DFT results

Crystal, Symmetry, Case, Theory, Remark, Surface energy σ [J/m²]
La1 Pt1 Si2, "Cmcm, No. 63", (111) slab, r²SCAN, -, 1.31
Au3 Ga4 Sr1, "P4/mmm, No. 123", (101) slab, r²SCAN, -, 0.86
Co1 Ga1 Sn1, "Pnma, No. 62", (101) slab, r²SCAN, -, 0.81
Ba1 Cu4 S3, "Pnma, No. 62", (001) slab, r²SCAN, -, 0.52
Zr5Sb4, P63/mcm, (10-11) surface, r²SCAN, -, 1.04
C2 Ga1 Nb4, "Cmcm, No. 63", (023) slab, r²SCAN, -, 2.40
C1 Mn3 Nb3, "Fd3̄m, No. 227", (311) slab, PBEsol, -, 3.23
Mn6Fe7, R-3m, (10-11) surface, r²SCAN, -, 2.15
As1 Ca2, "I4/mmm, No. 139", (110) slab, r²SCAN, -, 0.53
Ca1 F1 I1, "P4/nmm, No. 129", (001) slab, r²SCAN, -, 0.03
Al2 O4 Sr1, "P2₁, No. 4", (001) slab, r²SCAN, -, 1.31
A15 Mo₃Ir, -, (321) slab, LDA, -, 3.31
Mn2Fe7, P-3m1, (01-13) surface, r²SCAN, -, 2.14
Br1 Cu6 I5, "P3m1, No. 156", (101̄0) slab, r2SCAN+rVV10, -, 0.22
Mg4 O9 V2, "P3̄c1, No. 165", (0001) slab, r2SCAN+U, -, 1.00
Hf1 N4 Y3, "C2/m, No. 12", (101) slab, r²SCAN, -, 1.26
fluorite CdF₂, -, (111) slab, r²SCAN, -, 0.48
B6 Hf1 Ta2, "P6/mmm, No. 191", (112̄1) slab, r²SCAN, -, 2.01
Mn1 Os1, "Pmma, No. 51", (101) slab, r²SCAN, -, 2.76
Hf1 Tc1 V1, "Imma, No. 74", (103) slab, r²SCAN, -, 2.89
murdochite-type Mg₆MnO₈, -, (211) slab, r²SCAN, -, 2.30
Ba1 Ga2 S6 Si1, "P1, No. 1", (001) slab, r²SCAN, may be polar, 0.52
Ba1 Ca1 I1 N1, "R3̄m, No. 166", (011̄5) slab, r2SCAN+rVV10, may be polar, 0.47
CaSeO4, I41/a, (114) surface, r2SCAN+rVV10, -, 0.81
cubic Laves phase SrRh₂, -, (111) slab, r²SCAN, -, 1.19
B1 F1 K1 O4 P1, "Cc, No. 9", (100) slab, r²SCAN, -, 0.68
B2 O6 Sr1 Ti1, "R3̄, No. 148", (011̄2) slab, r²SCAN, -, 0.78
Sc2Ni3Ga5, Cmc21, "(151) surface, no spin", r²SCAN, -, 1.58
Cl1 Fe1 Tb1, "R3̄m, No. 166", (0001) slab, r²SCAN, -, 0.02
B4 Ga8 O18, "Cm, No. 8", (101̄) slab, r²SCAN, -, 1.01
ordered Cd₀.₈Zn₀.₂Se, "Cmc2₁, No. 36", (310) slab, r2SCAN+rVV10, -, 0.45
La12 Ni6 Zn1, "Im3̄, No. 204", "(211) slab, nonmagnetic calculation", r²SCAN, -, 0.86